DFT results

Within r2SCAN, Nb on Cu's site at the extrinsic stacking fault on (111) in Cu in Fm-3m (remark: this method missed its lab check) is found to have a change in fault energy per 1% of sites, estimated for a dilute random solid solution of 0.4 mJ/m².